Calculated properties

RuNbN2 [#156] (9 GPa) was studied in DFT (PBE), where its change in volume equals -3.688 %.